Calculated properties

Compound	Space group	System	Functional	Remark	Axial ⁶³Cu hyperfine coupling b (A∥ = a + 2b) [MHz]
α-alumina	R$\bar{3}$c	nearest-neighbor N$_\text{O}$–Cu$_\text{i}$ pair, charge +1, spin 1/2, about C1 symmetry, nucleus: Cu with 1 N at 1.90 Å, 5 O at 1.96 to 2.05 Å and 2 Al at 2.22 to 2.25 Å, part of the defect and with the most spin	hybrid DFT (HSE06)	transition-metal guests' couplings missed their lab check; the orbital term is left out, and may be large	261
rutile germanium dioxide	P4$_2$/mnm	point defect Cu$_\text{Ge}$, charge -2, spin 1/2, about C2h symmetry, nucleus: Cu with 6 O at 1.95 to 2.05 Å, part of the defect and with the most spin	DD-PBE0 on HSE06 geometries	transition-metal guests' couplings missed their lab check; the orbital term is left out, and may be large	277
wurtzite zinc oxide	P6$_3$mc	nearest-neighbor Cu$_\text{Zn}$–N$_\text{O}$ pair, charge +3, spin 1/2, about Cs symmetry, nucleus: Cu with 2 O at 1.81 Å and 1 N at 1.88 Å, part of the defect, 1.88 Å from the atom with the most spin	hybrid DFT (HSE06)	transition-metal guests' couplings missed their lab check; may be spin-contaminated; the orbital term is left out, and may be large	170